HSE06-D3(BJ)//r2SCAN+rVV10 run on amorphous HfO2 with 6.7 OH per nm², (cyclopentadienyl)tris(dimethylamido)hafnium adsorbed on a full inhibitor layer of isopropanol (bound by iPrOH + OH* → C3H7O* + H2O; 5.0 per nm²), less one molecule per cell,, 1.19 nm² cell (remark: not checked against measurements; one patch of a glass that a learned potential made) finished: non-dissociative adsorption energy (negative if bound) = -0.75 eV
ωB97M-V//r2SCAN+rVV10 run on methyl-functionalized amorphous SiO2 (model of SiOCH) with 2.8 Si-CH3/nm² and 1.4 OH/nm², bis(cyclopentadienyl)ruthenium adsorbed on a full inhibitor layer of bis(dimethylamino)dimethylsilane (bound by SiMe2(NMe2)2 + H* → SiC4H12N* + C2H7N; 0.7 per nm²), in-plane cell area 1.45 nm² (remark: not checked against measurements; one patch of a glass that a learned potential made; the slab may have a lower form) finished: non-dissociative adsorption energy (negative if bound) = -0.70 eV
optB88-vdW//r2SCAN+rVV10 run on amorphous Si3N4 with 4.3 NH2 and 4.3 NH per 100 Å² of surface, dicarbonyl(cyclopentadienyl)(ethyl)ruthenium adsorbed on a full inhibitor layer of acetylacetone (enol) (bound by Hacac + NH2* → C5H7O2* + NH3; 3.4 per nm²), in-plane cell area 1.16 nm² (remark: not checked against measurements; one patch of a glass that a learned potential made; the slab has a lower form) finished: non-dissociative adsorption energy (negative if bound) = -0.83 eV
optB88-vdW//r2SCAN+rVV10 run on bare Mo(110), bis(cyclopentadienyl)ruthenium adsorbed, 1.12 nm² cell (remark: not checked against measurements; crowded by its periodic images; the adsorbed molecule has a nearly broken bond) finished: non-dissociative adsorption energy (negative if bound) = -3.51 eV
rev-vdW-DF2//r2SCAN+rVV10 run on bare Ru(0001), HfCl4 adsorbed on a full inhibitor layer of aniline (bound by aniline → C6H6N* + ½ H2; 1.9 per nm²), less one molecule per cell,, 1.57 nm² cell (remark: not checked against measurements) finished: non-dissociative adsorption energy (negative if bound) = -2.94 eV
rev-vdW-DF2//r2SCAN+rVV10 run on clean copper (111) surface, methoxo(methyl)bis(methylcyclopentadienyl)hafnium adsorbed on a full inhibitor layer of butanethiol (bound by BuSH → C4H9S* + ½ H2; 6.1 per nm²), in-plane cell area 1.48 nm² (remark: not checked against measurements) finished: non-dissociative adsorption energy (negative if bound) = -0.50 eV
optB88-vdW//r2SCAN+rVV10 run on clean TiN(100), bis(ethylcyclopentadienyl)ruthenium adsorbed on a full inhibitor layer of 3-hexyne (bound by hexyne → C6H9* + ½ H2; 2.8 per nm²), in-plane cell area 1.78 nm² (remark: not checked against measurements; its electronic state is in doubt) finished: non-dissociative adsorption energy (negative if bound) = -0.92 eV
r2SCAN+rVV10 run on amorphous Al2O3 surface bearing 7.2 OH groups per nm², Mo(CO)6 adsorbed on a full inhibitor layer of (dimethylamino)dimethyl(octyl)silane (bound by SiMe2(nOct)(NMe2) + H* → SiC10H23* + C2H7N; 2.7 per nm²), in-plane cell area 1.11 nm² (remark: not checked against measurements; one patch of a glass that a learned potential made; the slab has a lower form) finished: non-dissociative adsorption energy (negative if bound) = -0.72 eV
rev-vdW-DF2//r2SCAN+rVV10 run on clean tungsten (110) surface, (cyclopentadienyl)tris(dimethylamido)hafnium adsorbed on a full inhibitor layer of butylamine (bound by BuNH2 → C4H10N* + ½ H2; 6.1 per nm²), in-plane cell area 1.48 nm² (remark: not checked against measurements) finished: non-dissociative adsorption energy (negative if bound) = -0.53 eV